Calculated properties

compound; symmetry; system; method; remark; result
wurtzite zinc oxide; P63mc, No. 186; V_Zn center, net magnetization 2 μB (q = 0), 1 μB (q = -1); DD-r²SCAN; such values missed their lab check; emission linewidth at 0 K for electron capture by the 0 charge state 0.45 eV
Hf0.5Zr0.5O2:Ba (3.12 cat%) in the monoclinic P21/c phase with compensating V_O on 1.56% of sites; -; epitaxial constraint: polar phase (001), biaxial strain 0%, orientation of lowest energy for this phase, 1 SQS, Zr16Hf15BaO63; GGA-PBEsol; not checked against measurements; "shortest edge length of the pseudo-cubic unit cell 5.037 angstrom; length of the middle pseudocubic axis 5.262 angstrom; maximum pseudocubic lattice parameter 5.282 angstrom"
AsBr⁻ → Br⁻ + As (gas phase); -; -; ωB97M-V//ωB97X-D3(BJ); not checked against measurements; dissociation energy (T = 0 K) 0.74 eV
amorphous Al2O3 with 7.2×10¹⁴ OH/cm²; -; reaction SiMe2(nBu)(NMe2) → SiMe2(nBu)* + NMe2* (SiMe2(nBu)(NMe2) = butyl(dimethylamino)dimethylsilane), simulation cell cross-section 2.22 nm²; ωB97M-V//r²SCAN+rVV10; "not checked against measurements; one patch of a glass that a learned potential made; the slab has a lower form"; ΔE_rxn (separated reactants → adsorbed products) -0.10 eV
a-GaZnO (Ga:Zn = 1:1); -; "O atom (bonded to 2 Ga and 2 Zn; 2.79 Å from the defect) at an O vacancy holding one H (charge -1; as H on metal; the missing O was bonded to 3 Ga; nearest metals Ga at 1.8 Å, Ga at 1.9 Å, Ga at 2.3 Å, Zn at 3.1 Å and Zn at 3.2 Å)"; r²SCAN; "such values missed their lab check; a learned potential made the glass; metals trap two of the electrons, and in HSE06 such forms are almost never as stable as charge +1"; "¹⁷O quadrupole coupling C_Q (eQV_zz/h) -2.46 MHz; electric-field-gradient (EFG) asymmetry η 0.39"
Al_Ti at the 180° domain wall parallel to (100) in the tetragonal phase of PbTiO3; -; biaxially clamped to SrTiO3 along a and b, defect charge state -1, located at (0.5, 0.5, 0.5) of the paraelectric parent cell, periodic wall area 65 Å² per defect, wall moved without bending; HSE06 on r²SCAN+rVV10 geometries; "not checked against measurements; may not be converged with the cell's length"; energy barrier for moving the defect-free domain wall over the same wall area 0.402 eV
wurtzite CoO(0001) with 5.7 bridging OH per nm² (a model of cobalt's native oxide); -; "reaction MoCl5 → MoCl4* + Cl* at a full inhibitor layer of acetylacetone (enol) (bound by Hacac + OH* → C5H7O2* + H2O; 2.8 per nm²), 1.40 nm² cell, gas at 10 Pa"; transition-state theory on r²SCAN+rVV10; "not checked against measurements; a higher saddle may lie on the way; from a constrained structure, not a true saddle; its electronic state is in doubt; with estimated vibrations"; "Arrhenius activation energy of the reaction from the adsorbed state at 400 °C 0.66 eV; log10 of the prefactor of the reaction from the adsorbed state in s⁻¹ at 400 °C 13.2; base-10 logarithm of the unimolecular rate constant from the adsorbed state in s⁻¹ at 400 °C 8.3; log10 of the site-normalized forward reaction rate in s⁻¹ at 400 °C, treating the reaction as irreversible 4.1"
a-HfO2 with OH coverage of 6.7 nm⁻²; -; "O atom (bonded to Mo; accepting an H bond from O) of intact adsorbed MoO2Cl2, coverage 0.84 × 10¹⁴ cm⁻²"; r²SCAN ΔSCF on r²SCAN+rVV10 geometries; "its lab check passed, but had no case like this; one small patch, and a learned potential made the glass; less sure, as electrons probably drifted into a level that the hole pulls down"; "O 1s binding energy (referenced to the vacuum level of the adsorbate-free surface, calibrated to one measured line) 535.66 eV; ΔE_B(O 1s) relative to the substrate line 1.31 eV; final-state relaxation term in BE(O 1s) − BE(substrate O 1s) -0.37 eV"